Formula, Space group, Method, Result
trigonal ZrV5CN5, "P3m1, no. 156", PET-MAD-S 1.6 (machine-learned potential), ΔEf -1.13 eV per atom
rhombohedral ScAlCO, "R-3m, no. 166", HSE06, computed lowest direct bandgap 2.412 eV